1. C11H12ClNO3 in P-1: HSE06 hybrid DFT calculated Eg 3.55 eV
2. Ce2NdTb3N6 in C2/m: HSE06 hybrid DFT (remark: 4f levels left out) calculated Eg 0.00 eV